Computed values

compound, space group, theory, remark, result
ordered Ga0.5Al0.5N, "Pna2_1, #33", HSE06, with a line 97% as strong at 583 cm⁻¹, HSE06 frequency of the most intense IR mode 610 cm-1
double perovskite Sr2NiWO6, "I4/m, #87", HSE06, with a line 94% as strong at 315 cm⁻¹, HSE06 frequency of the most intense IR mode 620 cm-1
Li3CuF6, R-3, HSE06, with a line 96% as strong at 319 cm⁻¹, HSE06 frequency of the most intense IR mode 494 cm-1
Cu2ZnSiSeS3, "Cm, #8", HSE06, with a line 94% as strong at 506 cm⁻¹, HSE06 frequency of the most intense IR mode 481 cm-1
Cu2NiSiO5, "P1, #1", HSE06, -, "HSE06 frequency of the most intense IR mode 871 cm-1; HSE06 I_IR of the most intense line 959 km/mol per formula unit; summed intensity of all IR-active modes per unit volume with the HSE06 hybrid functional 61.97 km/mol per Å³; relative contribution of the most intense peak to the total infrared intensity at the HSE06 level 15 %; highest zone-centre vibrational wavenumber from HSE06, excluding the LO shift 939 cm-1"
AgCuZnGeTe4, I-4, HSE06, with a line 89% as strong at 148 cm⁻¹, HSE06 frequency of the most intense IR mode 212 cm-1
SrLaMnTaO6, "Pc, #7", HSE06, -, "HSE06 frequency of the most intense IR mode 320 cm-1; HSE06 I_IR of the most intense line 959 km/mol per formula unit; summed intensity of all IR-active modes per unit volume with the HSE06 hybrid functional 75.67 km/mol per Å³; relative contribution of the most intense peak to the total infrared intensity at the HSE06 level 10 %; highest zone-centre vibrational wavenumber from HSE06, excluding the LO shift 771 cm-1"
Bi3InSe6, "R3m, #160", HSE06+D3, with a line 85% as strong at 97 cm⁻¹, HSE06 frequency of the most intense IR mode 77 cm-1